formula	symmetry	method	result
MgBeSe2	I-42d	DD-r2SCANH with spin-orbit coupling	calculated band gap 4.18 eV
Cu3Fe3Ga2Se8	P-4	r²SCAN	maximum magnetic moment on an individual atom 3.39 Bohr magnetons; magnetisation μ_0M 0.00 T; Fermi-level spin polarization magnitude 0.00 %; energetic preference for ferromagnetism over the lowest-lying alternative ordering -101 meV per magnetic atom
Ga2AlF7	Cmcm	r2SCAN+rVV10	calculated band gap 4.25 eV
Ag2BeSnSe4	I-4	r2SCAN+rVV10	bulk modulus K 59 GPa